an isolated silver adatom on the (111) surface of gold subjected to 3% tensile biaxial strain was studied in transition-state theory on r²SCAN+rVV10 (remark: not checked against measurements; only a scale, as the barrier is under 3 kT), where its hop frequency per pathway in the easiest direction at 250 °C equals 2.1e+11 s⁻¹ and its hop frequency per pathway in the easiest direction at 400 °C equals 3.4e+11 s⁻¹. The etch step (*NH)2(*O)SiF + HF(g) + H2O(g) → (*NH)(*O)SiF2 + *NH2 + H2O(g) (HF breaking the Si-N back bond, with H2O as the proton's relay) on amorphous Si2N2O with surface concentrations [NH2] = 1.7 nm⁻², [OH] = 3.4 nm⁻² and [NH] = 3.4 nm⁻² (site: Si, initial bonds (Å): F 1.59, O 1.64, N 1.69, N 1.71, bond broken: 1.71 Å, cell area: 1.18 nm²) was studied in transition-state theory on r²SCAN+rVV10 (remark: this method missed its lab check on barriers; a higher saddle may lie on the way; a proton is already shared or passed in the adsorbed state; its edge-sharing tetrahedra may be unusually reactive; one patch of a glass that a learned potential made; one site of one small amorphous model; the surface is metastable, as it has a lower form), where its log10 of the elementary-step rate constant in s⁻¹ from the adsorbed state at T = 25 °C equals -8.6, its log10 of the elementary-step rate constant in s⁻¹ from the adsorbed state at T = 250 °C equals 0.1 and its log10 of the elementary-step rate constant in s⁻¹ from the adsorbed state at T = 600 °C equals 4.6. 2H-WS2 (P63/mmc) with Sb on 2.08% of the S sites (7.7×10²⁰ cm⁻³) (bulk layered crystal, periodic array of neutral dopants, at the undoped r2SCAN+rVV10 lattice, no spin-orbit coupling) was studied in LAK on r²SCAN+rVV10 geometries (remark: not checked against measurements), where its shift of the valence band maximum on doping, referenced to the host atomic cores equals 0.091 eV, its VBM spectral weight equals 96 %, its proportion of the VBM wavefunction residing on Sb equals 2.8 %, its shift of the conduction band minimum on doping, referenced to the host atomic cores equals 0.009 eV, its retained spectral weight at the conduction band minimum (CBM) equals 96 % and its Sb contribution to the conduction band minimum equals 0.9 %. Within harmonic transition-state theory on optB88-vdW//rev-vdW-DF2, MoCl4* → MoCl3* + Cl* on Mo(321) with 7.2 × 10¹⁴ Cl atoms/cm² present beforehand (simulation cell of 1.11 nm² in the surface plane) (remark: the same calculation in rev-vdW-DF2 missed its lab check on clean surfaces' barriers; the saddle has no imaginary mode on a rigid slab; the layer rearranges into a higher form than its reference, and a lower one may exist; the saddle is mainly another motion than the bond's breaking; may be too fast, as any rise to the separated fragments isn't counted) is found to have a log10 γ (reaction probability per gas-phase collision with the surface, no blocking by the layer, 300 °C) of 0.0. A Ga atom (bonded to 4 O at 1.82 to 1.90 Å) in amorphous Ga-Zn oxide (Ga:Zn = 2:1) (defect-free, quenched sample 3) was studied in r2SCAN meta-GGA (remark: such values missed their lab check; a learned potential made the glass), where its nuclear quadrupole coupling constant C_Q of ⁷¹Ga equals -16.6 MHz and its η (EFG) equals 0.81. WOF4 adsorbed on Si-terminated tetragonal WSi2(112) precovered with 4.8 CH3 per nm² (simulation cell of 1.24 nm² in the surface plane) was studied in rev-vdW-DF2, where its largest W-F bond length inside the adsorbate equals 1.89 Å and its intramolecular W–O bond length of the adsorbed species equals 1.69 Å. A free-standing [100] nanowire (d = 0.94 nm) of zirconium trialuminide (space group I4/mmm) (Strukturbericht D0₂₃, 16 atoms per translational repeat, stoichiometry Al12Zr4) was studied in PBEsol + non-self-consistent spin-orbit coupling on rescaled r²SCAN geometries (remark: its moments gain little, and may vanish with more k-points; run without spin, though it may be magnetic), where its density of states at the Fermi level equals 1.22 states/(eV atom). the reaction Ti(N(CH3)2)2Cl2* → Ti(CH3NCH2)(N(CH3)2)Cl2* + H* on Si-terminated C54-TiSi2(111) precovered with 13.9 H per nm² (1.36 nm² cell) was studied in rev-vdW-DF2 (remark: the surface itself rearranges; may include a further rebuilding of the surface), where its transition-state C–H bond length for the bond being broken equals 1.99 Å, its absolute value of the transition-state imaginary frequency, frozen slab equals 97 cm-1, its q_Bader(ads) at the TS equals -0.33 e and its ZPE difference between transition state and initial state equals -0.15 eV. Within r²SCAN on HSE06 geometries, a Br-on-O substitution in monoclinic hafnium dioxide (space group P2_1/c) (charge +2, spin 1/2, on the O site with 3 Hf at a mean 2.08 Å, about C1 symmetry, nucleus: Hf with 7 O at 2.04 to 2.30 Å, 2.12 Å from the atom with the most spin) (remark: this charge is never the stable one; the isotropic part lacks core polarization) is found to have an isotropic component of the ¹⁷⁷Hf hyperfine tensor of -14.8 MHz and a dipolar ¹⁷⁷Hf hyperfine coupling constant T (A∥ = a_iso + 2T) of -0.55 MHz. Within optB88-vdW//rev-vdW-DF2, the reaction Ni(tmeda)(CH3)Cl* → Ni(tmeda)Cl* + CH3* on Al-terminated Ni2Al3(10-11) (tmeda: tetramethylethylenediamine) (remark: this method puts whole depositions too far uphill; a bond is so stretched that an adsorbate may be little more than its pieces) is found to have a reaction energy for separately adsorbed reactants and products of -0.83 eV. Rh on Y's site in YAG (Y3Al5O12) (space group Ia-3d) (with the pure elements as reservoirs) was studied in rev-vdW-DF2 with HSE06 band edges (remark: not checked against measurements), where its defect formation enthalpy with the Fermi energy at midgap equals 9.94 eV and its favoured charge state with the Fermi energy at the middle of the band gap equals 0.00 e. The S–Ti complex (S_C–Ti_Si) in 4H-carborundum (4H polytype, charge 0, spin 1, on the quasi-cubic site of C and the quasi-cubic site of Si, about C3v symmetry, nucleus: Ti with 4 C at 2.05 to 2.50 Å and 1 S at 2.31 Å, part of the defect and with the most spin) was studied in PBEsol on HSE06 geometries (remark: transition-metal guests' couplings missed their lab check; the orbital term is left out, and may be large), where its dipolar hyperfine constant T for ⁴⁷Ti (A∥ = a_iso + 2T) equals -3.64 MHz. An Ag-on-Pb substitution in lead zirconate titanate 50/50 (space group R3m) (Wyckoff 3a site with 9 O neighbours, mean distance 2.77 Å, chemical potentials set to the elemental phases) was studied in HSE06 hybrid DFT (remark: not checked against measurements), where its defect formation enthalpy with the Fermi energy at midgap equals 1.70 eV, its favoured charge state with the Fermi energy at the middle of the band gap equals -1 e, its charge-state +1 formation energy (E_F at the VB maximum) equals 2.37 eV, its charge-state -1 formation energy (E_F at the VB maximum) equals 3.66 eV and its charge-state -2 formation energy (E_F at the VB maximum) equals 6.97 eV. Within ωB97X-D3(BJ), the product complex of the gas-phase reaction Hf(CH3O)(MeCp)2(CH3) + SiH(NH2)3 → HfH(CH3O)(MeCp)(CH3) + Si(NH2)3(cyclo[C(CH3)CHCHCHCH]) (singlet; second reactant: a molecular model of a hydride on nitride; surface modeled: silicon nitride) is found to have an interatomic distance R(Hf-C) for the bond cleaved during the reaction of 4.47 Å, a Mayer bond order of the reaction's scissile Hf–C bond of 0.00, an interatomic distance R(Si-H) for the bond cleaved during the reaction of 3.00 Å, a Mayer bond order of the reaction's scissile Si–H bond of 0.00, a r(Hf–H) for the bond made in the reaction of 1.91 Å and a hafnium-hydrogen bond order from Mayer analysis for the bond that the reaction forms of 0.95. Within DFT (PBEsol), migration of the Pd interstitial in gallium(III) phosphide (path: the lowest for long-range travel, charge 0) (remark: not checked against measurements) is found to have an activation energy for migration of 0.44 eV, a ΔV_m (> 0 if the migration barrier rises under compression) of 2.5 Å^3, a minimum ∂E_m/∂ε_biax over orientations, (001) plane, tensile strain positive of -18 meV/%, a highest slope of migration energy vs. tensile biaxial strain in the (001) plane among hop orientations of -9 meV/%, a lower limit over orientations of the slope of hopping barrier versus tensile strain, uniaxial loading along [110] of -20 meV/% and a highest change in migration barrier per unit tensile strain over all orientations, uniaxial stress along [110] of 12 meV/%. Within optB88-vdW//rev-vdW-DF2, CHCCHCCF2* → CCCHCCF2* + H* on θ-CuAl2(101) (Al/Cu-terminated) (remark: the same calculation in rev-vdW-DF2 missed its lab check; the surface itself rearranges) is found to have a barrier height from the adsorbed reactant to the transition state of 1.44 eV and a transition-state energy referenced to the vapour-phase reactant of -1.74 eV. Within optB88-vdW on rev-vdW-DF2 geometries, an ordered monolayer of the carboxylic acid C11H5F17O2 (R-COOH → RCOO* + ½ H2, R = 1H,1H,2H,2H-perfluorodecyl) on bare (111)-oriented nickel surface (Γ = 2.75 molecules nm⁻², 1/cell) (remark: not checked against measurements; uncertain by about 0.2 μB) is found to have a spin moment of the ferromagnetic slab after coating minus that before of 0.0 μB per molecule. Within RPBE//r²SCAN+rVV10, the ligand transfer F* + HCOOH → HCOO* + HF, which hands HCOO to a top Si atom (originally bonded to 3 O and 1 F) on a-SiO2 with 4.1 F/nm² (lateral cell area of 1.45 nm²) (remark: not checked against measurements; one patch of a glass that a learned potential made; the surface is metastable, as it has a lower form) is found to have a ΔE_ads before reaction (negative if bound) of 0.21 eV, a reaction energy at infinite separation of both reactants and products of 0.74 eV, a reaction energy before product desorption, relative to the separated reactants of 0.59 eV and a reaction energy of the product desorption step of 0.14 eV. Within LAK ΔSCF on r²SCAN geometries, an O atom (neighbours Ga at 1.84 Å (which has 4 O), In at 2.17 Å (6 O), In at 2.19 Å (6 O)) in In-Ga-Zn oxide (amorphous, 3:1:1 metal atomic ratio) (pristine structure from quench run 8) (remark: not checked against measurements; a learned potential made the glass) is found to have an oxygen 1s core-level binding energy minus its mean value in the film without defects of 0.30 eV. Within PBEsol on HSE06 geometries, the Ga–N complex (Ga_In–N_O) in bixbyite indium sesquioxide (space group Ia-3) (charge +3, spin 1, on the In site with 6 O at a mean 2.19 Å, about C1 symmetry, nucleus: In with 6 O at 2.09 to 2.48 Å, 3.36 Å from the atom with the most spin) (remark: the ground state is unsure) is found to have a quadrupolar coupling constant C_Q of ¹¹⁵In of 280 MHz and a Voronoi atomic spin population ρ of 0.009 electrons. The Fe–Li complex (Fe_Ga–Li_Ga) in beta-gallia (space group C2/m) (charge 0, spin 5/2, on the Ga site with 4 O at a mean 1.84 Å and the Ga site with 6 O at a mean 2.00 Å, about C1 symmetry, nucleus: O with 2 Ga at 1.85 to 1.97 Å and 1 Fe at 1.93 Å, 1.93 Å from the atom with the most spin) was studied in PBEsol on HSE06 geometries (remark: not a gapped ground state in this method), where its ¹⁷O A_iso equals -10.6 MHz, its A_dip(¹⁷O) (A∥ = A_iso + 2A_dip) equals -0.99 MHz, its ¹⁷O quadrupole coupling constant equals 5.10 MHz and its Voronoi atomic spin population ρ equals 0.123 electrons. A Hf-on-Rh substitution in rhodium monosilicide (space group Pnma) (Δμ_i ≤ 0 and vacancy E_f ≥ 0 as the only bounds on the rich limits, no limits from other compounds) was studied in r2SCAN meta-GGA (remark: not checked against measurements; may not be converged with the cell's size), where its Hf impurity formation energy in the Rh-rich limit, referenced to bulk Hf equals 1.58 eV and its Hf impurity formation energy in the Si-rich limit, referenced to bulk Hf equals -0.12 eV. An O atom (in CH3O; bonded to C, and to 2 Y of the surface) of reacted MeOH (split into CH3O (on Y) and H (on O)) on pristine bixbyite-type Y2O3(111) (adsorbate coverage of 0.52 per nm²) was studied in r²SCAN on r²SCAN+rVV10 geometries (remark: other products may be lower), where its ground-state q_Bader(O) equals -1.31 e, its Bader charge of O with the core hole (hole charge included) equals -0.75 e and its change in adsorbate Bader electron population from the ground state to the core-hole state (overestimates electron transfer) equals 0.20. Mo randomly substituted for Si in moly disilicide (space group I4/mmm) (3.2 per 100 lattice sites, i.e. 5% of the Si sublattice, ferromagnetic initialization) was studied in DFT (PBEsol) (remark: relaxed without spin), where its typical Mo–Mo nearest-neighbor distance equals 3.10 Å, its typical separation of Mo from its nearest Si neighbour equals 2.58 Å and its typical Si–Si nearest-neighbor distance equals 2.59 Å.